Simulation summary

Calculations on zinc blende AlAs (-0.8% biaxial strain in the (110) plane) with GLLB-SC yield a mh* (harmonic average over directions) of 0.289 m0.